Computed values

cubic ordered Mg0.75Zn0.25Se [P-43m] by PBEsol+D3 → enthalpy of formation -1.06 eV/atom
Nb3Sb [Pm-3n] by HSE06 (remark: doubtful: it includes the strain energy of another functional's geometry) → enthalpy of formation -0.45 eV/atom
cubic CdCoNiIn [F-43m] by r2SCAN (remark: not the ground state; doubtful) → enthalpy of formation 0.08 eV/atom
TaAg [Cmme] by r2SCAN → enthalpy of formation 0.14 eV/atom
orthorhombic YZrCoNiAl [Pmm2], 1:1 superlattice by HSE06 (remark: doubtful: it includes the strain energy of another functional's geometry) → enthalpy of formation -0.34 eV/atom
tetragonal Pt2AuZn [P4/mmm] by HSE06 → enthalpy of formation -0.34 eV/atom
monoclinic HfZrAl [C2/m], 2:2 superlattice by HSE06 → enthalpy of formation -0.28 eV/atom
monoclinic ordered TaAs0.5P0.5 [Cm] by PET-MAD-S 1.6 (machine-learned potential) → enthalpy of formation -0.83 eV/atom
TaNbV4 [F-43m] by revTPSS (remark: doubtful: it includes the strain energy of another functional's geometry) → enthalpy of formation -0.07 eV/atom
cubic LaRuAl3 [Pm-3m] by revTPSS (remark: doubtful: it includes the strain energy of another functional's geometry) → enthalpy of formation -0.45 eV/atom
orthorhombic TaNbPt [Fmmm] by PBEsol → enthalpy of formation -0.42 eV/atom
antiperovskite Ba3SnO [Pm-3m] by SOGGA → enthalpy of formation -1.49 eV/atom
monoclinic ordered ZnGa0.5Al0.5 [C2/m] by PBEsol → enthalpy of formation 0.03 eV/atom
orthorhombic InBAl4P2Sb4 [Pmm2], 1:1 superlattice by PBEsol → enthalpy of formation -0.01 eV/atom
LaCoGe3 [I4mm] by PBEsol → enthalpy of formation -0.69 eV/atom
tetragonal ordered Ta0.5Nb0.5Fe2Pt [P4/mmm], 2:2 superlattice by PET-OMat-S (machine-learned potential) → enthalpy of formation -0.29 eV/atom